First-principles data

HSE06@PBE predicts that trigonal W₄Se₃Te₅ [P3m1, trigonal] (biaxially strained by -0.8% in the (0001) plane) has a computed electronic band gap of 1.08 eV.